Simulation summary

We ran r2SCAN meta-GGA on LaNiSi<sub>2</sub> in R3m, no. 160 and found that its volume is 18.7 Å³ per atom.

When ordered Cd<sub>0.5</sub>Zn<sub>0.5</sub>SiAs<sub>2</sub> in I-4, no. 82 ((100) in-plane biaxial strain of +2%, no out-of-plane cell relaxation) is calculated with GGA-PBEsol, the energy relative to the unstrained cell is 8.455 meV/atom and the mean in-plane stress, positive in tension is 2.886 GPa.

When RaAuSeF in P4/nmm, no. 129 is calculated with mBJ, the electron effective mass is 0.33 electron masses.

When PbCdS<sub>2</sub> in C2/m, no. 12 is calculated with r2SCAN+rVV10, the highest zone-centre vibration of the computed cell is 261.6 cm⁻¹.

We ran HSE12s on SnCdZn<sub>6</sub>Se<sub>8</sub> in P-42m, no. 111 and found that its theoretical smallest direct gap is 1.796 eV.

When Ag2Zn2In2Se3S3 in P1 is calculated with r2SCANh, the volume is 24.3 Å³ per atom.

When TiPdAl in P6<sub>3</sub>/mmc, no. 194 ((0001) in-plane biaxial strain of +2%, no out-of-plane cell relaxation) is calculated with r2SCAN+SOC, the density of states within about 0.2 eV of the Fermi level is 0.700 states/eV per atom, the energy relative to the unstrained cell is 13.53 meV/atom and the mean in-plane stress, positive in tension is 6.791 GPa.

We ran SCAN on HfRh<sub>2</sub>Cu in P4/mmm, no. 123 and found that its theoretical band gap is 0.00 eV.

We ran GGA-PBEsol on Ru<sub>2</sub>Si<sub>3</sub> in I4/mmm, no. 139 and found that its magnetic moment is 0.11 μB per atom.

When ordered Zr<sub>0.25</sub>Ti<sub>0.75</sub>TaSi in I4mm, no. 107 is calculated with r2SCAN meta-GGA, the volume is 16.9 Å³ per atom.

We ran MACE-MPA-0 (machine-learned potential) on Hg<sub>5</sub>MgS<sub>4</sub>Te<sub>2</sub> in P3m1, no. 156 and found that its shear modulus (Hill average) is 13.55 GPa, its Young's modulus (Hill average) is 36.62 GPa, its elastic constant C11 is 61.49 GPa, its elastic constant C12 is 35.87 GPa, its elastic constant C13 is 27.75 GPa and its elastic constant C33 is 64.91 GPa.

We ran r2SCAN+SOC on Mo<sub>2</sub>H in C2/m, no. 12 (keeping the V<sub>2</sub>H lattice) and found that its theoretical band gap is 0.00 eV.

When HfTiMoCu in P4mm, no. 99 is calculated with vdW-DF3-opt2, the volume is 16.1 Å³ per atom.

When Si<sub>5</sub>C<sub>3</sub> in R3m, no. 160 (uniaxial [0001] strain of +2%) is calculated with r2SCAN meta-GGA, the volume is 12.6 Å³ per atom.

When AuAs in P-3m1, no. 164 (keeping the PtAs lattice) is calculated with r2SCAN meta-GGA, the density of states within about 0.2 eV of the Fermi level is 0.368 states/eV per atom, the mean Fermi velocity is 8.598 10⁵ m/s, the Drude plasma energy (mean over directions) is 6.946 eV, the Drude plasma energy (in the basal plane) is 7.269 eV, the Drude plasma energy (along c) is 6.252 eV and the resistivity times mean free path, ρλ (mean over directions) is 11.06 10⁻¹⁶ Ω m².

When Li<sub>2</sub>Cu in P4/mmm, no. 123 (keeping the Ag<sub>2</sub>Cu lattice) is calculated with WC, the density of states within about 0.2 eV of the Fermi level is 0.383 states/eV per atom.